PET-MAD-S 1.6+D3(BJ) (machine-learned potential) run on ordered WSe1.75Te0.25 (P3m1, no. 156) (remark: without LO-TO splitting) finished: maximum zone-center phonon frequency (no LO-TO splitting) = 311 cm-1
SevenNet-0+D3(BJ) (machine-learned potential) run on Mg2Cd2Zn3S7 (R3m, no. 160) (remark: without LO-TO splitting) finished: maximum zone-center phonon frequency (no LO-TO splitting) = 348 cm-1
PET-OMat-S (machine-learned potential) run on Sc2GaN3 (Immm, no. 71), +1.2% [100] uniaxial strain (remark: without LO-TO splitting) finished: maximum zone-center phonon frequency (no LO-TO splitting) = 574 cm-1
PBE run on Li2ClF (P4/mmm, no. 123), +1.5% [100] uniaxial strain (remark: without LO-TO splitting) finished: maximum zone-center phonon frequency (no LO-TO splitting) = 487 cm-1
r²SCAN run on In2GaP3 (Imm2, no. 44) (remark: without LO-TO splitting) finished: maximum zone-center phonon frequency (no LO-TO splitting) = 366 cm-1
PET-OMAD-S (machine-learned potential) run on NbSi3C2Ge2 (Cmm2) (remark: without LO-TO splitting) finished: maximum zone-center phonon frequency (no LO-TO splitting) = 754 cm-1
CHGNet 0.3.0 (machine-learned potential) run on ordered In0.75Ga0.25Se (I-42m, no. 121), biaxially strained by +0.5% in the (001) plane (remark: without LO-TO splitting) finished: maximum zone-center phonon frequency (no LO-TO splitting) = 174 cm-1
PBEsol run on VSe2, freestanding sheet, both in-plane lattice constants changed by +2.4% (remark: not the ground state; without LO-TO splitting) finished: maximum zone-center phonon frequency (no LO-TO splitting) = 347 cm-1
r²SCAN run on Mg3SbBi (P3m1, no. 156), biaxially strained by -0.8% in the (0001) plane (remark: without LO-TO splitting) finished: maximum zone-center phonon frequency (no LO-TO splitting) = 249 cm-1
PBEsol run on WTeO, freestanding sheet (remark: without LO-TO splitting) finished: maximum zone-center phonon frequency (no LO-TO splitting) = 605 cm-1
PBE run on CsCl-type CsH (Pm-3m, no. 221), +1.5% [110]/[001] shear strain (remark: without LO-TO splitting) finished: maximum zone-center phonon frequency (no LO-TO splitting) = 303 cm-1
PET-OMAD-S (machine-learned potential) run on Mg2Cd4Se3Te3 (P3m1, no. 156) (remark: without LO-TO splitting) finished: maximum zone-center phonon frequency (no LO-TO splitting) = 283 cm-1
SevenNet-0+D3(BJ) (machine-learned potential) run on Mg2Zn5STe6 (R3m, no. 160) (remark: without LO-TO splitting) finished: maximum zone-center phonon frequency (no LO-TO splitting) = 291 cm-1
PBEsol run on ordered Sn0.25Si0.25Ge0.5 (P-4m2, no. 115), uniaxial strain ∥ [001]: +3.6%, transverse dimensions constant (remark: without LO-TO splitting) finished: maximum zone-center phonon frequency (no LO-TO splitting) = 345 cm-1
MACE-MPA-0 (machine-learned potential) run on NbTa2Si6 (C222) (remark: without LO-TO splitting) finished: maximum zone-center phonon frequency (no LO-TO splitting) = 394 cm-1
MACE-MPA-0 (machine-learned potential) run on Sc2O2Se (I4/mmm, no. 139) (remark: without LO-TO splitting) finished: maximum zone-center phonon frequency (no LO-TO splitting) = 533 cm-1
PBEsol run on WS2, sheet (remark: without LO-TO splitting) finished: maximum zone-center phonon frequency (no LO-TO splitting) = 438 cm-1
PBE run on HfNbC2 (P4/mmm, no. 123), biaxially strained by +4.5% in the (001) plane (remark: without LO-TO splitting) finished: maximum zone-center phonon frequency (no LO-TO splitting) = 642 cm-1
r²SCAN run on KCd4P3 (R-3m, no. 166), biaxially strained by +3% in the (0001) plane (remark: without LO-TO splitting) finished: maximum zone-center phonon frequency (no LO-TO splitting) = 277 cm-1
PBEsol run on NiMn2Zn (P4/mmm, no. 123) (remark: without LO-TO splitting) finished: maximum zone-center phonon frequency (no LO-TO splitting) = 299 cm-1
PET-OMat-S (machine-learned potential) run on NiAl2 (P-3m1, no. 164) (remark: without LO-TO splitting) finished: maximum zone-center phonon frequency (no LO-TO splitting) = 364 cm-1
PBEsol run on Hg5Se4Te (I-4m2), +2% uniaxial strain along [001] (remark: without LO-TO splitting) finished: maximum zone-center phonon frequency (no LO-TO splitting) = 162 cm-1
PW91 run on LaSe (Fm-3m, no. 225), constrained to the LaTe lattice (remark: without LO-TO splitting) finished: maximum zone-center phonon frequency (no LO-TO splitting) = 118 cm-1
PBEsol run on In2Ga2P3Bi (Cm, no. 8) (remark: without LO-TO splitting) finished: maximum zone-center phonon frequency (no LO-TO splitting) = 339 cm-1